Calculated properties

| formula | system | functional | ¹⁴N NQCC [MHz] | local spin population from Voronoi analysis [electrons] |
|---|---|---|---|---|
| w-AlN | defect pair of B replacing Al and an Al vacancy defect (BAl–VAl), charge -1, spin 1, about C1 symmetry, nucleus: N with 3 Al at 1.87 Å, 3.49 Å from the atom with the most spin | r2SCAN on HSE06 geometries | 4.52 | 0.696 |